Calculated properties

We ran r2SCAN+U on trirutile iron tellurate and found that its net magnetization is 0.0 μB/atom. When Pt$_7$Cu$_3$ (space group C2/m) is calculated with r2SCAN meta-GGA, the Pt 5d partial density of states at the Fermi level per eV per Pt atom is 0.77 and the Cu 3d partial density of states at the Fermi level per eV per Cu atom is 0.30. We ran r2SCAN meta-GGA on CaMgGe$_2$S$_6$ (space group C2/c) and found that its d$_{NN}$(Ge–S) is 2.16 Å, its d$_{NN}$(Mg–S) is 2.48 Å and its d$_{NN}$(Ca–S) is 2.77 Å. We ran HSE06 hybrid DFT on RbIrO$_3$ (space group Cmcm) and found that its calculated E$_g$ is 0.0 eV. We ran r2SCAN+rVV10 on C$_{22}$H$_{20}$CuN$_4$O$_6$ (space group P$\bar{1}$) and found that its heat of formation is -0.2 eV atom⁻¹. We ran r2SCAN meta-GGA on BeZnSi$_2$P$_4$ (space group I$\bar{4}$) and found that its rigidity modulus is 67.3 GPa, its Young modulus is 164 GPa, its Poisson ratio is 0.22, its calculated density is 2.97 g/cm3, its B is 96.6 GPa and its elastic anisotropy index Aᵁ is 0.36. We ran r2SCAN meta-GGA on GdRhIn$_2$ (space group Cmcm) (remark: metallic, and in good metals electrons carry most of the heat) and found that its ratio of bulk to shear moduli (K/G) is 3.08, its longitudinal wave speed c$_L$ is 3.80 km/s, its sound velocity v$_T$ (shear mode) is 1.81 km/s, its Debye sound velocity v$_D$ is 2.04 km/s, its Debye temperature (Θ$_D$) is 217 K and its minimum lattice thermal conductivity κ$_{min}$ is 0.53 W/(m K). We ran r2SCAN meta-GGA on LaPdSn$_3$ (space group Cmmm) and found that its density of electronic states at ε$_F$ is 0.28 per eV per atom. We ran r2SCAN meta-GGA on Ba$_6$AgZn$_5$ (space group Cmmm) and found that its single-crystal elastic constant C44 is 16.0 GPa, its single-crystal elastic constant C55 is 16.5 GPa and its single-crystal elastic constant C66 is 13.4 GPa. When Fe$_2$Pd$_5$Au$_2$ (space group C2/m) is calculated with r2SCAN meta-GGA, the on-site magnetic moment m_Fe is 3.49 Bohr magnetons and the on-site magnetic moment m_Au is 0.06 Bohr magnetons. We ran HSE06 hybrid DFT on GePN$_3$ (space group P2$_1$) and found that its calculated minimum direct energy gap is 5.52 eV and its calculated band gap with SOC is 5.49 eV. When TiNi5Pt6 (space group Cmmm) is calculated with r2SCAN meta-GGA, the average Bader charge of Ti is 1.66 e, the average Bader charge of Ni is 0.34 e and the average Bader charge of Pt is -0.56 e. When Ba2LaNpS6 (space group P21/c) is calculated with r2SCAN+rVV10, the volume is 29 Å^3/atom. We ran r2SCAN meta-GGA on LaMg$_3$Pt$_2$ (space group Immm) and found that its principal component of the electric field gradient at the lanthanum site is 9.20 ×10²¹ V/m², its lanthanum electric field gradient (EFG) asymmetry parameter is 0.23, its magnitude of the La quadrupole coupling constant is 45.8 MHz and its highest zero-field quadrupole resonance frequency of the La nuclei is 9.76 MHz. When LaRhAs (space group I4$_1$md) is calculated with r2SCAN meta-GGA, the plasma frequency is 3.04 eV, the rms Fermi velocity ⟨v_F²⟩^(1/2) is 4.00 ×10⁵ m/s, the interconnect figure of merit ρλ is 22.2 ×10⁻¹⁶ Ω m², the minimum plasma energy ħω_p is 2.42 eV, the max. plasma freq. is 3.31 eV and the ρλ along the most favorable axis is 19.0 ×10⁻¹⁶ Ω m². In the lab, TeO2 (paratellurite, P41212) shows a bulk modulus of 45 GPa (298 K, adiabatic). When tellurium dioxide (space group P$\bar{1}$) is calculated with r2SCAN+rVV10, the rate of change of the band gap with pressure is -32.3 meV/GPa, the calculated derivative of the band gap with respect to ln V is 1.09 eV, the calculated rate of change of the minimum vertical gap with the natural logarithm of volume is 1.63 eV and the B is 33.6 GPa.